Relaxed structures from a DFT study of the gas-phase abstraction MoH2(EtCp)2 + OH → MoH2(cyclo[C(CH2CH2)CHCHCHCH])(EtCp) + H2O

They can include metastable forms and fragments. Learned potentials proposed many of the starting structures.

The reactants' complex (14 C, 21 H, 1 Mo and 1 O atoms, doublet), relaxed in ωB97X-D3(BJ):
37
pbc="F F F"
Mo 0.574 0.906 -0.146
C -2.746 -1.177 -1.011
H -3.752 -1.454 -0.66
H -2.024 -1.462 -0.23
H -2.536 -1.773 -1.914
C -2.661 0.322 -1.285
H -2.923 0.875 -0.372
H -3.391 0.608 -2.063
C -1.301 0.784 -1.725
C -0.337 0.029 -2.451
H -0.418 -1.026 -2.708
C 0.788 0.847 -2.665
H 1.709 0.56 -3.169
C 0.516 2.144 -2.135
H 1.148 3.024 -2.241
C -0.79 2.108 -1.57
H -1.316 2.943 -1.11
C 0.264 -1.028 3.624
H -0.464 -1.476 4.318
H 0.077 0.055 3.594
H 1.272 -1.193 4.039
C 0.124 -1.633 2.23
H 0.262 -2.728 2.274
H -0.895 -1.443 1.859
C 1.096 -1.085 1.224
C 2.016 -0.024 1.418
H 2.165 0.537 2.337
C 2.748 0.154 0.198
H 3.597 0.82 0.055
C 2.304 -0.847 -0.716
H 2.681 -0.993 -1.726
C 1.283 -1.59 -0.099
H 0.71 -2.402 -0.547
H 0.666 2.272 0.806
H 1.669 2.118 -0.198
O -1.006 0.747 1.079
H -1.105 1.481 1.687
